{"compound": "HfCl4 adsorbed on α-quartz SiO2(10-10) with 7.6 vicinal silanols per nm²", "system": "coverage 0.76 per nm², intact", "method": "RPA@PBEsol//r2SCAN+rVV10", "remark": "not checked against measurements", "adsorbate binding energy E_b (more negative = stronger binding) [eV]": -0.81}